When wolframite-type gallium niobate is calculated with DFT-LDA, the calculated minimum direct energy gap is 3.335 eV.

When ordered Cd0.5Mg0.5S0.5Se0.5 (space group Cm) is calculated with hybrid DFT (HSE06), the calculated minimum direct energy gap is 2.646 eV.

When Sr2BiSbO6 (space group R-3) is calculated with DFT-LDA, the calculated minimum direct energy gap is 2.999 eV.

When Rb3InI4 (space group Cmmm) is calculated with SOGGA11-X, the calculated minimum direct energy gap is 5.218 eV.

We ran PBE0 on tetragonal barium metaplumbate (space group I4/mcm) (-2% isotropic strain within the (100) plane) and found that its calculated minimum direct energy gap is 1.113 eV, its energy relative to the unstrained structure is 9.421 meV per atom and its direction-averaged in-plane stress σ_ip (positive for tension) is -5.063 GPa.

When BaCF (space group C2/m) (+2.4% isotropic strain within the (001) plane) is calculated with optB88-vdW, the calculated minimum direct energy gap is 3.432 eV.

We ran hybrid DFT (HSE06) on NaLuAs2O7 (space group C2) (in the NaScAs2O7 lattice) and found that its calculated minimum direct energy gap is 5.936 eV.

When TiSnO4 (space group I-4m2) is calculated with M08-HX, the calculated minimum direct energy gap is 7.768 eV.